DFT results

According to r2SCAN+U and HSE06, MnTiV2O6 [P1] has a largest longitudinal piezoelectric stress constant of 1.66 C/m², a largest longitudinal piezoelectric charge coefficient of 12.9 pC/N, a maximum shear piezoelectric charge constant of 24.6 pC/N, an abs(d_h) of 2.2 pC/N, a highest longitudinal piezoelectric coefficient g of 67.5 mV m/N and a maximum piezoelectric coupling k² for the thickness mode of 5.6 %.
At the r2SCAN+rVV10 and HSE06 level, triclinic NbP2Se6 [P1] shows a largest longitudinal piezoelectric stress constant of 0.20 C/m², a largest longitudinal piezoelectric charge coefficient of 6.1 pC/N, a maximum shear piezoelectric charge constant of 11.3 pC/N, an abs(d_h) of 2.7 pC/N, a highest longitudinal piezoelectric coefficient g of 48.1 mV m/N and a maximum piezoelectric coupling k² for the thickness mode of 0.5 %.
At the r2SCAN level, tetragonal SnMgN2 [I-42d] shows a largest longitudinal piezoelectric stress constant of 0.67 C/m², a largest longitudinal piezoelectric charge coefficient of 3.3 pC/N, a maximum shear piezoelectric charge constant of 6.7 pC/N, an abs(d_h) of 0.0 pC/N, a highest longitudinal piezoelectric coefficient g of 37.9 mV m/N and a maximum piezoelectric coupling k² for the thickness mode of 1.9 %.
At the r2SCAN+rVV10 and r2SCAN level, tetragonal GaCuI4 [I-4] shows a largest longitudinal piezoelectric stress constant of 0.05 C/m², a largest longitudinal piezoelectric charge coefficient of 2.0 pC/N, a maximum shear piezoelectric charge constant of 7.0 pC/N, an abs(d_h) of 0.0 pC/N, a highest longitudinal piezoelectric coefficient g of 35.9 mV m/N and a maximum piezoelectric coupling k² for the thickness mode of 0.1 %.
According to r2SCAN, Na2MoO3(SeO3) [P213] has a largest longitudinal piezoelectric stress constant of 0.37 C/m², a largest longitudinal piezoelectric charge coefficient of 6.0 pC/N, a maximum shear piezoelectric charge constant of 10.3 pC/N, an abs(d_h) of 0.0 pC/N, a highest longitudinal piezoelectric coefficient g of 73.9 mV m/N and a maximum piezoelectric coupling k² for the thickness mode of 1.9 %.
According to r2SCAN, SrCaTi2O6 [Pmc21] has a largest longitudinal piezoelectric stress constant of 7.82 C/m², a largest longitudinal piezoelectric charge coefficient of 50.4 pC/N, a maximum shear piezoelectric charge constant of 103 pC/N, an abs(d_h) of 27.1 pC/N, a highest longitudinal piezoelectric coefficient g of 40.7 mV m/N and a maximum piezoelectric coupling k² for the thickness mode of 25.1 %.
At the r2SCAN level, monoclinic Cr2CaO7 [P2_1] shows a largest longitudinal piezoelectric stress constant of 0.11 C/m², a maximum piezoelectric coupling k² for the thickness mode of 0.6 %, a maximum thickness-shear-mode (TSM) coupling coefficient k² of 0.9 %, a thin-film piezo coefficient e31f (max.) of 0.18 C/m² and a maximum piezoelectric energy-harvesting figure of merit (FOM) of 0.68 GPa.
At the r2SCAN level, monoclinic Sr4LaO10B3 [Cm] shows a largest longitudinal piezoelectric stress constant of 0.60 C/m², a largest longitudinal piezoelectric charge coefficient of 7.3 pC/N, a maximum shear piezoelectric charge constant of 14.0 pC/N, an abs(d_h) of 2.0 pC/N, a highest longitudinal piezoelectric coefficient g of 72.0 mV m/N and a maximum piezoelectric coupling k² for the thickness mode of 2.6 %.
According to r2SCAN+rVV10 and r2SCAN, monoclinic Ga2InSb3 [Cc] has a largest longitudinal piezoelectric stress constant of 0.24 C/m², a largest longitudinal piezoelectric charge coefficient of 3.2 pC/N, a maximum shear piezoelectric charge constant of 5.5 pC/N, an abs(d_h) of 0.0 pC/N, a highest longitudinal piezoelectric coefficient g of 20.6 mV m/N and a maximum piezoelectric coupling k² for the thickness mode of 0.4 %.
At the r2SCAN+rVV10 and r2SCAN level, cubic HgMg3Se4 [P-43m] shows a largest longitudinal piezoelectric stress constant of 0.31 C/m², a largest longitudinal piezoelectric charge coefficient of 6.7 pC/N, a maximum shear piezoelectric charge constant of 11.6 pC/N, an abs(d_h) of 0.0 pC/N, a highest longitudinal piezoelectric coefficient g of 79.0 mV m/N and a maximum piezoelectric coupling k² for the thickness mode of 1.4 %.
According to r2SCAN+rVV10 and r2SCAN, orthorhombic CdMgTe2 [Pmn2_1] has a largest longitudinal piezoelectric stress constant of 0.17 C/m², a largest longitudinal piezoelectric charge coefficient of 4.8 pC/N, a maximum shear piezoelectric charge constant of 9.6 pC/N, an abs(d_h) of 0.6 pC/N, a highest longitudinal piezoelectric coefficient g of 59.8 mV m/N and a maximum piezoelectric coupling k² for the thickness mode of 0.6 %.
According to r2SCAN+U and HSE06, MgV5O10 [P1] has a largest longitudinal piezoelectric stress constant of 0.94 C/m², a largest longitudinal piezoelectric charge coefficient of 4.0 pC/N, a maximum shear piezoelectric charge constant of 6.4 pC/N, an abs(d_h) of 4.3 pC/N, a highest longitudinal piezoelectric coefficient g of 22.6 mV m/N and a maximum piezoelectric coupling k² for the thickness mode of 2.0 %.
At the r2SCAN level, cubic IrVGe [F-43m] shows a largest longitudinal piezoelectric stress constant of 0.96 C/m², a largest longitudinal piezoelectric charge coefficient of 5.2 pC/N, a maximum shear piezoelectric charge constant of 9.1 pC/N, an abs(d_h) of 0.0 pC/N, a highest longitudinal piezoelectric coefficient g of 14.9 mV m/N and a maximum piezoelectric coupling k² for the thickness mode of 0.8 %.
At the r2SCAN level, tetragonal AlGa3P4 [I-42m] shows a largest longitudinal piezoelectric stress constant of 0.12 C/m², a largest longitudinal piezoelectric charge coefficient of 0.8 pC/N, a maximum shear piezoelectric charge constant of 1.4 pC/N, an abs(d_h) of 0.0 pC/N, a highest longitudinal piezoelectric coefficient g of 8.5 mV m/N and a maximum piezoelectric coupling k² for the thickness mode of 0.1 %.
According to r2SCAN+U and HSE06, KVO(PO4) [P212121] has a largest longitudinal piezoelectric stress constant of 0.10 C/m², a largest longitudinal piezoelectric charge coefficient of 2.1 pC/N, a maximum shear piezoelectric charge constant of 4.3 pC/N, an abs(d_h) of 0.0 pC/N, a highest longitudinal piezoelectric coefficient g of 43.1 mV m/N and a maximum piezoelectric coupling k² for the thickness mode of 0.3 %.
According to r2SCAN+U and HSE06, tetragonal TaNiBiO6 [P4_2nm] has a largest longitudinal piezoelectric stress constant of 0.83 C/m², a largest longitudinal piezoelectric charge coefficient of 4.6 pC/N, a maximum shear piezoelectric charge constant of 10.3 pC/N, an abs(d_h) of 3.0 pC/N, a highest longitudinal piezoelectric coefficient g of 22.4 mV m/N and a maximum piezoelectric coupling k² for the thickness mode of 1.3 %.
According to r2SCAN, orthorhombic CrMg2CaN4 [Pmn2_1] has a largest longitudinal piezoelectric stress constant of 0.94 C/m², a largest longitudinal piezoelectric charge coefficient of 11.2 pC/N, a maximum shear piezoelectric charge constant of 17.4 pC/N, an abs(d_h) of 2.0 pC/N, a highest longitudinal piezoelectric coefficient g of 84.1 mV m/N and a maximum piezoelectric coupling k² for the thickness mode of 4.3 %.
According to r2SCAN and HSE06, triclinic Nb4Li3O12 [P1] has a largest longitudinal piezoelectric stress constant of 5.07 C/m², a largest longitudinal piezoelectric charge coefficient of 50.4 pC/N, a maximum shear piezoelectric charge constant of 108 pC/N, an abs(d_h) of 10.6 pC/N, a highest longitudinal piezoelectric coefficient g of 92.5 mV m/N and a maximum piezoelectric coupling k² for the thickness mode of 36.2 %.
According to r2SCAN, cubic Sn12SrNa10 [I-43m] has a largest longitudinal piezoelectric stress constant of 0.19 C/m², a largest longitudinal piezoelectric charge coefficient of 5.7 pC/N, a maximum shear piezoelectric charge constant of 10.0 pC/N, an abs(d_h) of 0.0 pC/N, a highest longitudinal piezoelectric coefficient g of 36.9 mV m/N and a maximum piezoelectric coupling k² for the thickness mode of 0.5 %.
At the r2SCAN level, orthorhombic ScLa3O6 [Cmc2_1] shows a largest longitudinal piezoelectric stress constant of 0.29 C/m², a largest longitudinal piezoelectric charge coefficient of 3.3 pC/N, a maximum shear piezoelectric charge constant of 7.7 pC/N, an abs(d_h) of 0.1 pC/N, a highest longitudinal piezoelectric coefficient g of 21.5 mV m/N and a maximum piezoelectric coupling k² for the thickness mode of 0.3 %.
At the r2SCAN level, stannite-type ZnCu2SiS4 shows a largest longitudinal piezoelectric stress constant of 0.12 C/m², a largest longitudinal piezoelectric charge coefficient of 1.2 pC/N, a maximum shear piezoelectric charge constant of 2.3 pC/N, an abs(d_h) of 0.0 pC/N, a highest longitudinal piezoelectric coefficient g of 14.3 mV m/N and a maximum piezoelectric coupling k² for the thickness mode of 0.1 %.
At the r2SCAN level, cubic In2Zn5Ba3O11 [F-43m] shows a largest longitudinal piezoelectric stress constant of 0.46 C/m², a largest longitudinal piezoelectric charge coefficient of 3.9 pC/N, a maximum shear piezoelectric charge constant of 6.7 pC/N, an abs(d_h) of 0.0 pC/N, a highest longitudinal piezoelectric coefficient g of 29.3 mV m/N and a maximum piezoelectric coupling k² for the thickness mode of 0.8 %.
At the r2SCAN level, half-Heusler BiRhTi shows a largest longitudinal piezoelectric stress constant of 1.41 C/m², a largest longitudinal piezoelectric charge coefficient of 15.9 pC/N, a maximum shear piezoelectric charge constant of 27.5 pC/N, an abs(d_h) of 0.0 pC/N, a highest longitudinal piezoelectric coefficient g of 54.7 mV m/N and a maximum piezoelectric coupling k² for the thickness mode of 3.8 %.
At the PBEsol+U level, orthorhombic MnBaF4 [Cmc2_1] shows a largest longitudinal piezoelectric stress constant of 0.46 C/m², a largest longitudinal piezoelectric charge coefficient of 13.5 pC/N, a maximum shear piezoelectric charge constant of 22.0 pC/N, an abs(d_h) of 4.5 pC/N, a highest longitudinal piezoelectric coefficient g of 140 mV m/N and a maximum piezoelectric coupling k² for the thickness mode of 3.4 %.